formula	space group	system	theory	remark	result
Al2Ga2La	#139	Ba substituting for La (BaLa), 1/9 substitution	r2SCAN+SOC	-	substitution energy 0.83 eV
Al7Ba2Ge	#115	-	HSE06	-	electronic DOS in a window of about ±0.4 eV centered on the Fermi energy 0.231 states/eV per atom
NiPtCo2Fe2	#164	-	EAM (force field)	-	wavenumber of the lowest-lying optical phonon at the Brillouin zone centre (negative if imaginary) 111.8 cm⁻¹
KGeF2I	P21/m	-	SevenNet-0+D3(BJ) (machine-learned potential)	doubtful: it relaxed to a cell whose proportions differ from the given one's by over 8%	Debye temperature derived from elastic moduli 159.4 K
In3Sc2(110) surface	#83	slab thickness = 10.0 Å	r2SCAN	-	electronic DOS in a window of about ±0.2 eV centered on the Fermi energy 0.721 states/eV per atom
Al3CuAg4(110) surface	#10	slab thickness = 4.9 Å	HSE06	-	workfunction 4.41 eV
KBiO2	C2/c	Pb substituting for Bi, 1 in 8	r2SCAN+rVV10	-	substitution energy 1.28 eV
FeNiSnO4	Imma	Bi substituting for Fe, 1 in 4	r2SCAN	-	substitution energy 2.51 eV
PtNbGe(001) surface	#62	slab thickness = 11.2 Å	PBEsol	-	surface energy 2.05 J m-2
Si2Se	Cmcm	-	rVV10	-	ΔEf -0.14 eV/atom
V2IrTe6	C2/m	(110) surface, 7.7 Å film	SevenNet-l3i5 (machine-learned potential)	-	surface energy 0.58 J m-2
AlAuTi(11-20) surface	#187	slab thickness = 8.7 Å	EAM (force field)	-	surface energy 0.97 J m-2
Ga2Cu4LaCa2(110) surface	#12	slab thickness = 7.8 Å	r2SCAN+SOC	-	electronic DOS in a window of about ±0.2 eV centered on the Fermi energy 0.622 states/eV per atom
SrSn5Te6	C2/m	(010) surface, 20.2 Å film	SG4	-	calculated energy band gap 0.32 eV
barium silicide	#212	Sc substituting for Ba (ScBa), 1/8 substitution	N12	-	substitution energy 0.65 eV
CoSrO2Br	#63	-	LDA	-	electronic DOS in a window of about ±0.4 eV centered on the Fermi energy 0.638 states/eV per atom; spin polarization ratio near the Fermi energy -91.22 %; highest spin moment of any atom 1.613 μ_B
D019 Ir3Mo	-	Nb substituting for Mo (NbMo), with 25% niobium	HSEsol	-	electronic DOS in a window of about ±0.4 eV centered on the Fermi energy 0.428 states/eV per atom
TiHfBr6	#162	neutral Hf interstitial (Hf(i)), calculated in a cell of 24 atoms	r2SCAN	-	electronic DOS in a window of about ±0.4 eV centered on the Fermi energy 0.244 states/eV per atom; spin polarization ratio near the Fermi energy -3.93 %; total magnetization of the cell 2.002 μ_B; highest spin moment of any atom 1.283 μ_B
Co7Hf4Ge6	#229	-	r2SCAN+SOC	-	electronic DOS in a window of about ±0.4 eV centered on the Fermi energy 0.484 states/eV per atom
Sn2V5Ti	#115	Al substituting for Sn (Al(Sn)), 1/8 substitution	r2SCAN+SOC	-	substitution energy -0.14 eV
Ni2Cu4Al9	P-3m1	Zn substituting for Cu (next to 8 Al and 3 Ni), 1 in 12	vdW-DF2	-	electronic DOS in a window of about ±0.4 eV centered on the Fermi energy 0.284 states/eV per atom
Zr3HfSi8	#8	-	PBEsol	-	longitudinal sound velocity vl (polycrystalline) 6.869 km s⁻¹; polycrystalline transverse sound velocity 4.208 km s⁻¹; Debye temperature derived from elastic moduli 546.6 K
Ba2CuO4	I4/mmm	(001) surface, 19.1 Å film	r2SCAN+D3(BJ)-ATM	-	electronic DOS in a window of about ±0.2 eV centered on the Fermi energy 0.495 states/eV per atom
Sb4Se3Te3	-	neutral Sb vacancy (VSb) (site 2 of 4) in a sheet, calculated in a cell of 20 atoms	r2SCAN	-	geometric thickness (center to center of the outermost atoms) 7.133 Å; average outward displacement of the defect's nearest neighbors -0.389 Å; maximum host-atom displacement Δr_max 2.317 Å
Al5Rh2Hf(100) surface	#139	slab thickness = 10.1 Å	HSE06	-	electronic DOS in a window of about ±0.2 eV centered on the Fermi energy 0.423 states/eV per atom
TaMoTiC3(010) surface	#12	slab thickness = 9.3 Å	r2SCAN	-	workfunction 4.10 eV
NdCoSb2	P4/nmm	(100) surface, 4.3 Å film	PBEsol	-	electronic DOS in a window of about ±0.2 eV centered on the Fermi energy 1.698 states/eV per atom; highest spin moment of any atom 3.046 μ_B
Al3GaSb4	#156	Ge substituting for Ga (GeGa), 1/4 substitution	HSE06	-	substitution energy 1.30 eV
ScIn2Al2N5	Cm	-	PBEsol	-	ε(0) 11.2
Al3Cu4Ir3	#10	-	vdW-DF-C09	doubtful: it includes the strain energy of another functional's geometry	ΔEf -0.20 eV/atom
Zn2CdMgTe4(11-20) surface	#156	slab thickness = 8.8 Å	HSE06	-	surface energy 0.22 J m-2
Sc3Pt3CuGe2	P-62m	(10-10) surface, 22.7 Å film	r2SCAN+SOC	doubtful: it includes the strain energy of another functional's geometry	surface energy 1.81 J m-2